crystal  case  functional  remark  standard Gibbs energy change (ΔG°, 25 °C) [kJ mol⁻¹]
aqueous conversion of [Ti(HPO4)(OH)3(H2O)2]⁻ (distorted octahedral, singlet, ligand bound by 1 phosphoryl O, protonated at phosphoryl O) to [Ti(HPO4)(OH)3]⁻ (trigonal bipyramidal, singlet, ligand bound by 2 phosphoryl O, protonated at phosphoryl O)  balanced by liquid water; ligand, in any protonation state: phosphate  r2SCAN-D4/SMD//B3LYP-D4 with no outer waters  not checked against measurements  -6.0
the aqueous conversion of [Zn(C5H8NO2)(H2O)4]⁺ (octahedral, singlet, ligand bound by 1 amine N and 1 carboxyl O) to [Zn(C5H8NO2)(H2O)3]⁺ (trigonal bipyramidal, singlet, ligand bound by 1 amine N and 1 carboxyl O)  balanced by liquid water; ligand, in any protonation state: L-prolinate  r2SCAN-D4/SMD//B3LYP-D4 with no outer waters  not checked against measurements  4.4
aqueous conversion of [MoF3(OH)3]²⁻ (octahedral, triplet) to [MoOF3(OH)]²⁻ (trigonal bipyramidal, singlet)  mass-balanced with liquid-phase water  LC-ωPBE-D3(BJ)/SMD//B3LYP-D4 with no outer waters  not checked against measurements; a species may have a lower form  60.2
aqueous conversion of C10H14N2O8²⁻ (singlet, protonated at amine N ×2) to C10H14N2O8²⁻ (singlet, closed by a hydrogen bond from an acidic OH to another of its oxygens, protonated at amine N and carboxyl O)  ligand, in any protonation state: ethylenediaminetetraacetate  LC-ωPBE-D3(BJ)/SMD//B3LYP-D4 with no outer waters  not checked against measurements  6.2
aqueous conversion of [WO(C4H4O6)(OH)2(H2O)] (distorted octahedral, singlet, ligand bound by 1 alcohol O and 1 carboxyl O, protonated at alcohol O and carboxyl O) to [WO(C4H4O6)(OH)2] (octahedral, singlet, ligand bound by 1 alcohol O, 1 alcohol OH and 1 carboxyl O, protonated at carboxyl O and coordinated alcohol O)  balanced by liquid water; ligand, in any protonation state: L-tartrate  PBE0-D3(BJ)/SMD//B3LYP-D4 with no outer waters  not checked against measurements  7.9
aqueous conversion of [Cu(C2H3N3)(OH)] (linear, singlet, ligand bound by 1 ring N, protonated at ring N) to [Cu(C2H2N3)(H2O)2] (T-shaped, singlet, ligand bound by 1 ring N)  balanced by liquid water; ligand, in any protonation state: 1,2,4-triazole  ωB97M-V/SMD//B3LYP-D4 with 12 explicit outer waters and a learned potential's vibrations  not checked against measurements; unsure by about 10 kJ/mol  2.0
the aqueous conversion of [Cu(CO3)(H2O)4] (distorted octahedral, doublet, ligand bound by 2 O) to [Cu(CO3)(H2O)3] (square pyramidal, doublet, ligand bound by 2 O)  balanced by liquid water; ligand, in any protonation state: carbonate  r2SCAN-D4/SMD//B3LYP-D4 with no outer waters  not checked against measurements  -7.1
aqueous conversion of [Ti(NH3)(OH)4] (trigonal bipyramidal, singlet) to [TiO(NH3)(OH)2] (tetrahedral, singlet)  mass-balanced with liquid-phase water  r2SCAN-D4/SMD//B3LYP-D4 with no outer waters  not checked against measurements  20.0
aqueous conversion of [Ce(HO2)2(OH)(H2O)4] (roughly square antiprismatic, doublet, ligand bound by 2 O and 1 OH, protonated at O and coordinated O) to [Ce(HO2)2(OH)(H2O)2] (pentagonal bipyramidal, doublet, ligand bound by 2 O and 2 OH, protonated at coordinated O ×2)  balanced by liquid water; ligand, in any protonation state: peroxide  ωB97M-V/SMD//B3LYP-D4 with no outer waters  not checked against measurements  -21.6
the aqueous conversion of [Co(H3SiO4)2(H2O)4] (octahedral, quartet, ligand bound by 2 O, protonated at O ×6) to [Co(H3SiO4)2(H2O)2] (tetrahedral, quartet, ligand bound by 2 O, protonated at O ×6)  balanced by liquid water; ligand, in any protonation state: silicate  PBE0-D3(BJ)/SMD//B3LYP-D4 with no outer waters  not checked against measurements  -5.2
aqueous conversion of [Fe(C6H4NO2)(H2O)4]²⁺ (octahedral, sextet, ligand bound by 1 carboxyl O and 1 ring N) to [Fe(C6H5NO2)(OH)(H2O)3]²⁺ (octahedral, sextet, ligand bound by 2 carboxyl O, protonated at ring N)  balanced by liquid water; ligand, in any protonation state: picolinate  PBE0-D3(BJ)/SMD//B3LYP-D4 with no outer waters  not checked against measurements  22.8
aqueous conversion of [Ni(C10H12N2O8)(H2O)]²⁻ (octahedral, triplet, ligand bound by 2 amine N and 3 carboxyl O) to [Ni(C10H12N2O8)]²⁻ (octahedral, triplet, ligand bound by 2 amine N and 4 carboxyl O)  balanced by liquid water; ligand, in any protonation state: ethylenediaminetetraacetate  ωB97M-V/SMD//B3LYP-D4 with no outer waters  not checked against measurements; a species may have a lower form  -16.5
aqueous conversion of [Zn(S2O3)(H2O)5] (octahedral, singlet, ligand bound by 1 S) to [Zn(S2O3)(H2O)3] (tetrahedral, singlet, ligand bound by 1 S)  balanced by liquid water; ligand, in any protonation state: thiosulfate  PBE0-D3(BJ)/SMD//B3LYP-D4 with no outer waters  not checked against measurements  -1.7
aqueous conversion of [In(CH4N2O)(H2O)5]³⁺ (octahedral, singlet, ligand bound by 1 carbonyl O) to [In(CH4N2O)(H2O)6]³⁺ (pentagonal bipyramidal, singlet, ligand bound by 1 carbonyl O)  balanced by liquid water; ligand, in any protonation state: urea  LC-ωPBE-D3(BJ)/SMD//B3LYP-D4 with no outer waters  not checked against measurements  24.3
aqueous conversion of [Zr(NH2O)(OH)(H2O)5]²⁺ (distorted dodecahedral, singlet, ligand bound by 1 O on N and 1 amine N) to [Zr(NH2O)(OH)(H2O)4]²⁺ (pentagonal bipyramidal, singlet, ligand bound by 1 O on N and 1 amine N)  balanced by liquid water; ligand, in any protonation state: hydroxylamine  PBE0-D3(BJ)/SMD//B3LYP-D4 with no outer waters  not checked against measurements  -11.1
aqueous conversion of [FeCl3(H2O)2]⁻ (trigonal bipyramidal, quintet) to [FeCl3(H2O)]⁻ (tetrahedral, quintet)  mass-balanced with liquid-phase water  r2SCAN-D4/SMD//B3LYP-D4 with no outer waters  not checked against measurements  -5.9
the aqueous conversion of [VOF3(OH)(H2O)]⁻ (distorted octahedral, singlet) to [VOF3(OH)]⁻ (square pyramidal, singlet)  balanced by liquid water  ωB97M-V/SMD//B3LYP-D4 with no outer waters  not checked against measurements  -7.3
aqueous conversion of [WO2(C2O4)(OH)2]²⁻ (distorted octahedral, singlet, ligand bound by 2 carboxyl O) to [WO3(C2O4)]²⁻ (trigonal bipyramidal, singlet, ligand bound by 2 carboxyl O)  balanced by liquid water; ligand, in any protonation state: oxalate  LC-ωPBE-D3(BJ)/SMD//B3LYP-D4 with no outer waters  not checked against measurements  14.1
aqueous conversion of [RuO2(H2O)4]²⁺ (octahedral, triplet) to [RuO(OH)2(H2O)3]²⁺ (octahedral, singlet)  mass-balanced with liquid-phase water  r2SCAN-D4/SMD//B3LYP-D4 with no outer waters  not checked against measurements  9.0
aqueous conversion of [Ce(SO4)(H2O)7]⁺ (dodecahedral, doublet, ligand bound by 1 sulfuryl O) to [Ce(SO4)(H2O)8]⁺ (capped square antiprismatic, doublet, ligand bound by 1 sulfuryl O)  balanced by liquid water; ligand, in any protonation state: sulfate  ωB97M-V/SMD//B3LYP-D4 with 12 explicit outer waters and a learned potential's vibrations  not checked against measurements; unsure by about 10 kJ/mol  3.0
aqueous conversion of [Sn(C2H8N2)(H2O)2]²⁺ (distorted seesaw, singlet, ligand bound by 2 amine N) to [Sn(C2H9N2)(OH)(H2O)2]²⁺ (seesaw, singlet, ligand bound by 1 amine N, protonated at amine N)  balanced by liquid water; ligand, in any protonation state: ethylenediamine  ωB97M-V/SMD//B3LYP-D4 with no outer waters  not checked against measurements  13.8
aqueous conversion of [In(C6H5O7)(H2O)3] (octahedral, singlet, ligand bound by 1 alcohol O and 2 carboxyl O, protonated at carboxyl O) to [In(C6H6O7)(OH)(H2O)2] (octahedral, singlet, ligand bound by 1 alcohol OH and 2 carboxyl O, protonated at carboxyl O and coordinated alcohol O)  balanced by liquid water; ligand, in any protonation state: citrate  r2SCAN-D4/SMD//B3LYP-D4 with no outer waters  not checked against measurements  20.5
aqueous conversion of [Zn(C10H12N2O8)]²⁻ (octahedral, singlet, ligand bound by 2 amine N and 4 carboxyl O) to [Zn(C10H12N2O8)(H2O)]²⁻ (octahedral, singlet, ligand bound by 2 amine N and 3 carboxyl O)  balanced by liquid water; ligand, in any protonation state: ethylenediaminetetraacetate  ωB97M-V/SMD//B3LYP-D4 with 12 explicit outer waters and a learned potential's vibrations  not checked against measurements; unsure by about 10 kJ/mol  10.0
the aqueous conversion of [Zr(H3SiO4)(OH)4(H2O)]⁻ (distorted octahedral, singlet, ligand bound by 1 O, protonated at O ×3) to [Zr(H3SiO4)(OH)4]⁻ (trigonal bipyramidal, singlet, ligand bound by 1 O, protonated at O ×3)  balanced by liquid water; ligand, in any protonation state: silicate  LC-ωPBE-D3(BJ)/SMD//B3LYP-D4 with no outer waters  not checked against measurements  0.4
aqueous conversion of [Al(C6H5O7)(OH)(H2O)2]⁻ (octahedral, singlet, ligand bound by 1 alcohol OH and 2 carboxyl O, protonated at coordinated alcohol O) to [Al(C6H5O7)(OH)(H2O)]⁻ (trigonal bipyramidal, singlet, ligand bound by 1 alcohol O and 2 carboxyl O, protonated at carboxyl O)  balanced by liquid water; ligand, in any protonation state: citrate  ωB97M-V/SMD//B3LYP-D4 with no outer waters  not checked against measurements  6.0
aqueous conversion of [Ce(NH3)(H2O)8]³⁺ (tricapped trigonal prismatic, doublet) to [Ce(NH3)(H2O)7]³⁺ (square antiprismatic, doublet)  mass-balanced with liquid-phase water  ωB97M-V/SMD//B3LYP-D4 with no outer waters  not checked against measurements  -3.3
aqueous conversion of [Cu(C2H2N3)(H2O)5]⁺ (octahedral, doublet, ligand bound by 1 ring N) to [Cu(C2H3N3)(OH)(H2O)2]⁺ (square planar, doublet, ligand bound by 1 ring N, protonated at ring N)  balanced by liquid water; ligand, in any protonation state: 1,2,4-triazole  PBE0-D3(BJ)/SMD//B3LYP-D4 with no outer waters  not checked against measurements  2.4
aqueous conversion of [Ru(C2H7NO)2(H2O)2]³⁺ (octahedral, doublet, ligand bound by 2 alcohol OH and 2 amine N, protonated at coordinated alcohol O ×2) to [Ru(C2H6NO)(C2H8NO)(H2O)3]³⁺ (octahedral, doublet, ligand bound by 1 alcohol O, 1 alcohol OH and 1 amine N, protonated at amine N and coordinated alcohol O)  balanced by liquid water; ligand, in any protonation state: ethanolamine  PBE0-D3(BJ)/SMD//B3LYP-D4 with no outer waters  not checked against measurements  10.5
aqueous conversion of [Cu(CHN4)(H2O)2] (T-shaped, singlet, ligand bound by 1 ring N) to [Cu(CHN4)(H2O)] (linear, singlet, ligand bound by 1 ring N)  balanced by liquid water; ligand, in any protonation state: tetrazolate  LC-ωPBE-D3(BJ)/SMD//B3LYP-D4 with no outer waters  not checked against measurements; a structure keeps a stray imaginary mode  -8.5
aqueous conversion of [CuF(H2O)2] (T-shaped, singlet) to [CuF(H2O)] (linear, singlet)  mass-balanced with liquid-phase water  r2SCAN-D4/SMD//B3LYP-D4 with no outer waters  not checked against measurements  -3.2
aqueous conversion of [MoO2(C3H3O4)2(H2O)] (octahedral, singlet, ligand bound by 3 carboxyl O, protonated at carboxyl O ×2) to [MoO2(C3H3O4)(C3H4O4)(OH)] (octahedral, singlet, ligand bound by 3 carboxyl O, protonated at carboxyl O ×3)  balanced by liquid water; ligand, in any protonation state: malonate  ωB97M-V/SMD//B3LYP-D4 with 12 explicit outer waters and a learned potential's vibrations  not checked against measurements; unsure by about 10 kJ/mol; a species often fell apart among outer waters  1.0
aqueous conversion of [Y(OH)3(H2O)4] (capped octahedral, singlet) to [Y(OH)3(H2O)3] (octahedral, singlet)  mass-balanced with liquid-phase water  ωB97M-V/SMD//B3LYP-D4 with 12 explicit outer waters and a learned potential's vibrations  not checked against measurements; unsure by about 10 kJ/mol  4.0